r²SCAN+rVV10 predicts that the reaction [C4H9S]* + AlCl3 → Cl* + [C4H9S]AlCl2 at a full inhibitor layer of butanethiol (bound by BuSH → C4H9S* + ½ H2; 6.1 per nm²) on bare Cu(111) surface (surface cell area 1.48 nm²) (remark: not checked against measurements) has an ETS − E(separated reactants) of 1.62 eV, a barrier height measured from the adsorbed state of 2.03 eV, a final-state energy with products adsorbed, relative to reactants at infinite separation of 1.48 eV and an energy of the separated products relative to the separated reactants of 1.16 eV.

rev-vdW-DF2//r²SCAN+rVV10 predicts that the reaction O-H* + HfCl4 → O-HfCl3* + HCl at a full inhibitor layer of 1,2,4-triazole (bound by triazole + OH* → C2H2N3* + H2O; 3.4 per nm²) on amorphous SiO₂ with 4.1 OH/nm² (surface cell area 1.45 nm²) (remark: not checked against measurements; one patch of a glass that a learned potential made; the slab has a lower form) has an ETS − E(separated reactants) of 1.05 eV, a barrier height measured from the adsorbed state of 2.40 eV, a change in transition-state energy due to the inhibitor (inhibited − uninhibited, most favorable site on each) of 1.52 eV, a final-state energy with products adsorbed, relative to reactants at infinite separation of 0.65 eV and an energy of the separated products relative to the separated reactants of 0.56 eV.

optB88-vdW//r²SCAN+rVV10 predicts that the reaction Si-H* + Ru(cymene)(chd) → Si-Ru(cymene)(chd·H)* (Ru(cymene)(chd) = (1,3-cyclohexadiene)(p-cymene)ruthenium) on Si(100)-(2×1), with one H on each dimer atom (1.18 nm² cell) (remark: r2SCAN+rVV10 missed its lab check on barriers; a lower path may exist; the saddle covers only part of the step) has an ETS − E(separated reactants) of 0.36 eV.

rev-vdW-DF2//r²SCAN+rVV10 gives the reaction Hf(NMe2)4 → Hf(NMe2)3* + NMe2* (Hf(NMe2)4 = tetrakis(dimethylamido)hafnium) at a full inhibitor layer of CF3COOH (bound by CF3COOH → C2O2F3* + ½ H2; 6.3 per nm²), less one molecule per cell, on bare Ru(0001) surface (surface cell area 1.57 nm²) (remark: not checked against measurements; the inhibitors move aside, over an unknown barrier) an ETS − E(separated reactants) of 1.51 eV, a change in transition-state energy due to the inhibitor (inhibited − uninhibited, most favorable site on each) of 4.07 eV and a final-state energy with products adsorbed, relative to reactants at infinite separation of -0.29 eV.

optB88-vdW//r²SCAN+rVV10 predicts that the reaction [CHO2]* + HfCl4 → Cl* + [CHO2]HfCl3* at a full inhibitor layer of HCOOH (bound by HCOOH → CHO2* + ½ H2; 7.4 per nm²) on bare W(110) surface (surface cell area 1.48 nm²) (remark: not checked against measurements; from a constrained structure, not a true saddle) has an ETS − E(separated reactants) of 0.57 eV and a barrier height measured from the adsorbed state of 2.15 eV.

optB88-vdW//r²SCAN+rVV10 predicts that the reaction N-H* + MoCl5 → N-MoCl4* + HCl at a full inhibitor layer of HCOOH (bound by HCOOH + NH2* → CHO2* + NH3; 4.3 per nm²) on amorphous Si₃N₄ with 4.3×10¹⁴ cm⁻² NH₂ and 4.3×10¹⁴ cm⁻² NH (surface cell area 1.16 nm²) (remark: not checked against measurements; its edge-sharing tetrahedra may be unusually reactive; one patch of a glass that a learned potential made; the slab has a lower form) has an ETS − E(separated reactants) of 0.03 eV, a barrier height measured from the adsorbed state of 1.17 eV, a change in transition-state energy due to the inhibitor (inhibited − uninhibited, most favorable site on each) of 1.05 eV, a final-state energy with products adsorbed, relative to reactants at infinite separation of -1.14 eV and an energy of the separated products relative to the separated reactants of -0.76 eV.

optB88-vdW//r²SCAN+rVV10 gives the reaction Hf(NMe2)4 → HfC8H24N4(H)* (in which the surface's O-H bond parts, with what it took from the surface in brackets; Hf(NMe2)4 = tetrakis(dimethylamido)hafnium) at a full inhibitor layer of (diethylamino)trimethylsilane (bound by SiMe3(NEt2) + H* → SiC3H9* + C4H11N; 2.5 per nm²), less one molecule per cell, on amorphous HfO₂ with 6.7 OH/nm² (surface cell area 1.19 nm²) (remark: not checked against measurements; one patch of a glass that a learned potential made) an ETS − E(separated reactants) of -0.93 eV, a barrier height measured from the adsorbed state of 0.40 eV and a change in transition-state energy due to the inhibitor (inhibited − uninhibited, most favorable site on each) of 1.34 eV.

RPBE//r²SCAN+rVV10 gives the reaction MoF6 → MoF5* + F* (dissociative adsorption) on clean (0001) facet of α-phase Al₂O₃ (1.37 nm² supercell) (remark: r2SCAN+rVV10 missed its lab check on barriers; a barrierless path may exist; a lower path may exist; the path was followed in a higher electronic state; the saddle covers only part of the step; the saddle may be that of another motion) a saddle-point energy relative to the separated reactants of 0.24 eV.

rev-vdW-DF2//r²SCAN+rVV10 gives the reaction Mo(PhEt)2 → Mo(PhEt)* + PhEt* (Mo(PhEt)2 = bis(ethylbenzene)molybdenum) at a full inhibitor layer of butanal (bound by butanal → C4H7O* + ½ H2; 5.9 per nm²) on bare Mo(110) surface (surface cell area 1.54 nm²) (remark: not checked against measurements; a surface atom is drawn up, over an unknown barrier; from a constrained structure, not a true saddle) an ETS − E(separated reactants) of 8.28 eV, a barrier height measured from the adsorbed state of 8.86 eV and a change in transition-state energy due to the inhibitor (inhibited − uninhibited, most favorable site on each) of 11.18 eV.

rev-vdW-DF2//r²SCAN+rVV10 gives the reaction [C6H6N]* + TiCl4 → Cl* + [C6H6N]TiCl3 at a full inhibitor layer of aniline (bound by aniline + OH* → C6H6N* + H2O; 2.7 per nm²) on amorphous TiO₂ with 4.1 OH/nm² (surface cell area 1.46 nm²) (remark: not checked against measurements; a lower path may exist; from a constrained structure, not a true saddle; one patch of a glass that a learned potential made; the products lie above the transition state; the top may be a constrained point on the way into the layer) an ETS − E(separated reactants) of -0.50 eV.

rev-vdW-DF2 on r²SCAN+rVV10 geometries gives the reaction Si-O + H2 → Si-H + H-O of one molecule with one Si-O bond in porous methylated silica glass (SiCOH) containing two CH3 groups per three Si (modeled by Si₂₇C₁₈O₄₅H₅₄) (lowest located in a site search for this bond type) (remark: barely checked against measurements; the glass is a bond-switching model; probably about 0.2 eV too low, to judge by coupled cluster on molecules) an ETS (vs. free gas + empty glass) of 2.43 eV.